{"compound": "clean Ta(110)", "system": "surface Ta atom (bonded to H and 10 Ta, and to C of the adsorbate; 0.1 Å above the adsorbate-free surface's top heavy atom; one of 3 alike) beside the adsorbed product of the step Et* → CH2=CH2* + H* (earlier: Et is adsorbed alone), coverage 0.81 per nm²", "method": "r²SCAN+rVV10", "remark": "the product may have lower forms", "d_Ta-H [Å]": 2.14, "shortest Ta-Ta bond distance [Å]": 2.82, "maximum bond distance r_max(Ta–Ta) [Å]": 3.34, "surface–adsorbate Ta–C bond length [Å]": 2.24}